Calculated properties

CdCl2I2In2 [C2/m] / r2SCAN+rVV10 / mean Bader effective charge Q_B of Cd: 1.01 e / mean Bader effective charge Q_B of In: 0.74 e / mean Bader effective charge Q_B of I: -0.54 e / mean Bader effective charge Q_B of Cl: -0.70 e
Gd3NCl6 [P-1] / DFT (r2SCAN) / mean Bader effective charge Q_B of Gd: 2.05 e / mean Bader effective charge Q_B of N: -1.69 e / mean Bader effective charge Q_B of Cl: -0.74 e
TlCrS2 [R3m] / DFT (r2SCAN) / mean Bader effective charge Q_B of Tl: 0.59 e / mean Bader effective charge Q_B of Cr: 1.41 e / mean Bader effective charge Q_B of S: -1.00 e
HfIn5Sc4 [P4/mmm] / DFT (r2SCAN) / mean Bader effective charge Q_B of Sc: 1.24 e / mean Bader effective charge Q_B of Hf: 0.81 e / mean Bader effective charge Q_B of In: -1.15 e